With r²SCAN+rVV10 with HSE06 band edges, we obtain for Rh(001) on AlF3(11−20) (rhombohedral trifluoride structure) an electron barrier height of 3.34 eV.
With r2SCAN, we obtain for the Ag3Sb/InGaP2(001) interface a specific interfacial energy of 0.51 J m-2.
With r²SCAN with HSE06 band edges, we obtain for the Pd/Si(100) interface an electron barrier height of 0.62 eV and a hole barrier height of 0.50 eV. In experiments on Pd on Si, the Schottky barrier for electrons is 0.75 eV (300 K, n-type) and the Schottky barrier for holes is 0.38 eV (p-type).
Calculations on CoRu on an a-HfO2 substrate with r²SCAN with HSE06 band edges (remark: a learned potential made the glass; doubtful) yield a hole barrier height of 3.47 eV.
With r²SCAN+rVV10, we obtain for Ag(111) on B-ended Mo2B(001) (CuAl2 structure) an ideal work of separation (W_sep) of 2.53 J m-2, an interfacial work of adhesion (bounded above by 2γ of the metal) of 2.48 J m-2, a Young contact angle θ_Y of 0 ° and a separation between the metal and substrate slabs of 1.80 angstrom.
With r2SCAN, we obtain for Ge substituting for Si at the Ti5Si3(10-11)/Si(001) interface (at a coverage of 1.69 × 10¹⁴ atoms cm⁻²) (remark: the contact is strongly strained; an idealized interface; this method failed its lab check) a ΔE_seg (bulk Si → interface) of -0.03 eV, an energy of segregation to the interface from within Ti5Si3 of -0.17 eV and an E(impurity in Ti5Si3) − E(impurity in Si) of 0.13 eV.
With r²SCAN+rVV10 with HSE06 band edges, we obtain for Pmc21 ScAlN2(110) [wurtzite (10-10)] on Pm-3m PbTiO3(110) a valence band offset (ScAlN2 relative to PbTiO3) of 0.82 eV and a conduction band offset (ScAlN2 relative to PbTiO3) of 2.32 eV.
Calculations on a TiSi2(001) [Fddd] contact to hexagonal CdS(0001)A with r²SCAN+rVV10 with HSE06 band edges (remark: this method failed a lab check: a barrier's change between two metals on one substrate) yield an electron barrier height of 0.25 eV and a hole barrier height of 1.94 eV.